{"compound": "CuNb", "space_group": "P6₃/mmc, #194", "system": "substitutional Sc on the Nb site, site fraction 1/16", "method": "PBEsol", "a [angstrom]": 4.000, "unit-cell parameter c [angstrom]": 4.654, "mean distance between the dopant and its 6 nearest neighbours [angstrom]": 2.621, "change in average atomic volume [%]": 0.709}